At the r²SCAN ΔSCF on r²SCAN+rVV10 geometries level, a surface Ru atom (bonded to 9 Ru, and to W of the adsorbate; level with the adsorbate-free surface's top heavy atom) beside the adsorbed product of the step WF6 → WF5* + F* on clean (0001) surface of ruthenium (coverage 0.99 per nm²) (remark: its lab check passed, but had no case like this; the product may have lower forms) shows a core-level Ru 3d5/2 binding energy (from the Fermi level, calibrated to one measured line) of 279.83 eV, a core-level Ru 3d5/2 binding-energy shift (relative to the substrate's own line) of -0.17 eV, an initial-state part of the Ru 3d5/2 shift (relative to the substrate's own line) of -0.38 eV and a final-state (screening) part of the Ru 3d5/2 shift (relative to the substrate's own line) of 0.21 eV.